First-principles data

SiGeS4 [I-4], 1 + 1 superlattice by PET-OMat-S (machine-learned potential) → bulk modulus 22 GPa
CuPdTi₂Hf₂ [Cmmm], superlattice period 1 + 1 by PBEsol+DMFT → largest long-lived d-shell local moment in the paramagnetic state 0.124 μB, maximum equal-time d-shell moment 1.651 μB, quasiparticle mass enhancement 1.111
Ni₃CoSe₂S₂ [Cmm2], superlattice period 1 + 1 by PET-OMat-S (machine-learned potential) → atomic volume 18 Å³ per atom
1T-NbSe₂ [P-3m1] by HSE06+D3(BJ) → calculated E_gap 0.0 eV [lab value: NbSe2 (2H, P63/mmc): band gap 0 eV (a metal, no gap)]